Simulation summary

1. polar orthorhombic (Pca21) Hf0.5Zr0.5O2 with Ce on 12.5% of the cation sites, (001) film at 0% biaxial strain, one quasi-random Hf14Zr14Ce4O64 cell, lowest unconstrained path found for polarization reversal in 32 formula units: r2SCAN+rVV10 (remark: not checked against measurements) switching barrier 38.4 meV per formula unit
2. gas-phase dissociation CrO2(OH)(OiPr)⁺ → CrO(OH)(OiPr) + O⁺: ωB97M-V//ωB97X-D3(BJ) (remark: not checked against measurements; the double hybrid and the other functionals disagree; the ion is at best metastable) dissociation energy at 0 K 7.84 eV
3. alpha-Al2O3 [R-3c], Hf on Al's site next to Si on Al's site, charge -1, spin 1/2, about C3 symmetry, nucleus: Si with 3 O at 1.87 Å, part of the defect and with the most spin: hybrid DFT (HSE06) (remark: this charge is never the stable one; the isotropic part lacks core polarization) isotropic ²⁹Si hyperfine coupling a -889 MHz, axial ²⁹Si hyperfine coupling b (A∥ = a + 2b) -59.6 MHz
4. Zr [P63/mmc], Y migration by the vacancy mechanism, on Zr's site, paired with a vacancy of Zr: DFT (r2SCAN) magnetic moment of Y (at the transition state) 0 μB, relaxation volume (at the transition state) -6.0 Å³, shortest Y-Zr distance (at the transition state) 3.17 Å
5. excess Ca atom in non-crystalline LaAlO₃, charge state +2, EF at midgap, averaged over the lowest-energy site of each cell: PBEsol on r2SCAN geometries (remark: not checked against measurements; a learned potential made the glass) solution energy (against bulk Ca) -3.13 eV, solution energy (against a free Ca atom) -5.24 eV
6. gas-phase ion-pair formation e⁻ + ScH(iPr)2 → Sc(iPr)2⁺ (rearranged) + H⁻ + e⁻: CCSD(T)//ωB97X-D3(BJ) (remark: not checked against measurements) thermochemical threshold energy at 0 K 7.43 eV
7. Si₃Ge:V (P-4m2, [V] = 7.5×10²⁰ cm⁻³, 6.25% of Ge sites), ordered alloy phase, periodic dopants in the neutral charge state, undoped r2SCAN lattice vectors, spin-orbit effects omitted: TASK on r2SCAN geometries (remark: not checked against measurements) shift of the conduction band edge on doping (aligned at the host's cores) 0.071 eV, spectral weight kept by the conduction band edge 53 %, share of the conduction band edge on V 25 %, spin splitting of the conduction band edge (minority minus majority) -0.281 eV
8. amorphous In-Zn-O with In:Zn = 1:2, Zn atom (bonded to 5 O; 2.35 Å from the defect) at interstitial H (charge +1; as a hydroxyl; nearest metals Zn at 2.4 Å, Zn at 2.5 Å, Zn at 2.5 Å, In at 2.6 Å and Zn at 2.6 Å): DFT (r2SCAN) (remark: not checked against measurements; a learned potential made the glass; without the cell's charged background, about 0.2 eV higher per unit of positive charge; with the core hole its sign may differ) initial-state Zn 1s binding-energy shift (relative to its element's mean in the defect-free film) 0.20 eV, initial-state Zn 1s binding-energy shift (relative to the same atom without the defect) 0.18 eV
9. wurtzite aluminum nitride [#186], pair made of substitutional B on the Al site and substitutional Ge on the Al site, charge state +1, Cs symmetry: HSE06 at r2SCAN's lattice mean distance from B to 3 N neighbours (for the defect's B) 1.644 Å
10. clean (10-10) surface of wurtzite ZnO, surface Zn atom (bonded to 3 O, and to N of the adsorbate; 0.1 Å below the adsorbate-free surface's top heavy atom; one of 2 alike) beside the adsorbed product of the step Sn(NMe2)4 → Sn(NMe2)3* + NMe2*, areal coverage of 0.75 per square nanometer: r2SCAN ΔSCF on r2SCAN+rVV10 geometries (remark: its lab check passed, but had no case like this; the product may have lower forms) core-level Zn 2p3/2 binding-energy shift (relative to the substrate's own line) 0.56 eV, initial-state part of the Zn 2p3/2 shift (relative to the substrate's own line) 0.61 eV, final-state (screening) part of the Zn 2p3/2 shift (relative to the substrate's own line) -0.05 eV
11. gas-phase ligand exchange Zr(N(CH₃)₂)4 + SiH₂Cl₂ → Zr(N(CH₃)₂)3Cl + SiH₂ClN(CH₃)₂: r2SCAN-D4//ωB97X-D3(BJ) (remark: not checked against measurements) transition-state enthalpy at 298 K (relative to the separated reactants, singlet path, step 2 of 2) -35.8 kJ/mol
12. the aqueous cleavage of the Si-H bond of Si(CH3)3-H (a cluster model of hydrogen-rich SiC or SiCO) by F⁻, 3 further explicit waters, etchant at 1 mol/L, an alternative to the lowest path found, associative path: ωB97M-V/C-PCM//B3LYP-D4 (remark: this method missed its lab check) Gibbs energy barrier at 25 °C (largest rise from the reactants or any minimum reached first) 114.3 kJ/mol